Computed values

* MnSnSe4 (C2/m): rVV10 density of states within about 0.4 eV of the Fermi level 0.397 states/eV per atom, spin polarisation near the Fermi level -5.89 %, largest spin moment on one atom 2.936 μB
* SrZn2 (P6/mmm): r2SCAN density of states within about 0.4 eV of the Fermi level 0.667 states/eV per atom
* MgPd4Zn3 (P4/mmm), neutral point defect Pd(Mg), 32-atom cell: PBEsol density of states within about 0.4 eV of the Fermi level 0.241 states/eV per atom
* MnPdP (P31m), neutral point defect P(Mn), 27-atom cell: SCAN density of states within about 0.4 eV of the Fermi level 0.524 states/eV per atom, spin polarisation near the Fermi level -15.14 %, net spin moment of the cell 21.68 μB, largest spin moment on one atom 3.248 μB
* Hf2CrIn (P4/mmm), Sn substituting for In, 1 in 8: r2SCAN+SOC density of states within about 0.4 eV of the Fermi level 0.615 states/eV per atom
* Sr4MoAlO8 (Cmmm): LDA density of states within about 0.4 eV of the Fermi level 0.370 states/eV per atom, spin polarisation near the Fermi level 35.16 %
* IrAl3 (P63/mmc), Hg substituting for Al (3-fold site), 1.85% Hg: r2SCAN+rVV10 density of states within about 0.4 eV of the Fermi level 0.178 states/eV per atom
* Ti2ZrMoC4 (R3m), neutral point defect V(C) (next to 3 Mo and 3 Zr), 32-atom cell: HISS (remark: doubtful: the average over energy may be far from the value at the Fermi level itself, and can even change the other way) density of states within about 0.4 eV of the Fermi level 0.200 states/eV per atom
* Nb2IrSi2 (C2/m), point defect Al(Si) (next to 1 Ir, 7 Nb and 1 Si), 1 in 12: HSE06 density of states within about 0.4 eV of the Fermi level 0.345 states/eV per atom
* Pt2PdF9 (P321), neutral Pt vacancy, 36-atom cell: r2SCAN (remark: doubtful: a missing or small moment may come from starting with too little spin, or none) density of states within about 0.4 eV of the Fermi level 0.488 states/eV per atom
* ZrTa5C6 (P2/m), neutral point defect V(Ta) (site 3 of 3), 24-atom cell: MVS density of states within about 0.4 eV of the Fermi level 0.223 states/eV per atom
* TiCrC (R3m), neutral point defect Cr(i), 36-atom cell: PBEsol density of states within about 0.4 eV of the Fermi level 0.802 states/eV per atom
* TaNb4Si3 (C2/c): HSE06 density of states within about 0.4 eV of the Fermi level 0.404 states/eV per atom
* NbGe2 (P3212), Mo substituting for Nb, 1 in 9: r2SCAN density of states within about 0.4 eV of the Fermi level 0.332 states/eV per atom
* LiBa3Nb2O9 (P-3m1): PBEsol density of states within about 0.4 eV of the Fermi level 0.668 states/eV per atom
* Ra2CaPtO6 (Fm-3m), neutral point defect V(Ca), 40-atom cell: PBEsol density of states within about 0.4 eV of the Fermi level 0.673 states/eV per atom